Computed values

When GaN (P63mc) is measured, the density is 6.095 g/cm³ and a = 3.189, c = 5.186 Å (wurtzite, 298 K). According to PBE, wurtzite GaN (P63mc) has a mass per unit volume of 5.917 g/cm³, a mean nearest-neighbor separation of 1.967 Å, a length of lattice vector a of 3.218 Å, a unit-cell edge length c of 5.242 Å and an average nearest-neighbor distance at the 4-coordinate Ga site of 1.969 Å.

At the PBE level, ordered Ba0.5Ca0.5RuO3 (Imm2) shows a mass per unit volume of 6.307 g/cm³, a mean nearest-neighbor separation of 2.101 Å, a length of lattice vector a of 5.638 Å, a lattice parameter b of 7.882 Å, a unit-cell edge length c of 5.634 Å and an average nearest-neighbor distance at the 12-coordinate Ca site of 2.813 Å.

At the PBE level, HfTaMo2Si4 (Pmmm) shows a mass per unit volume of 8.867 g/cm³, a mean nearest-neighbor separation of 2.594 Å, a length of lattice vector a of 3.380 Å, a lattice parameter b of 4.634 Å, a unit-cell edge length c of 7.936 Å and an average nearest-neighbor distance at the 12-coordinate Mo site of 2.842 Å.

At the r2SCAN level, Hf3P4 (I-43d) shows a mass per unit volume of 9.187 g/cm³, a mean nearest-neighbor separation of 2.657 Å, a length of lattice vector a of 7.812 Å and an average nearest-neighbor distance at the 9-coordinate P site of 2.787 Å.